Simulation summary

compound	space group	case	theory	energy in PBEsol above the mixture of its competing phases [meV per atom]
Dy6MgSc2HfS14	P2/m	compare: mixture	PBEsol against the same mixture relaxed again	27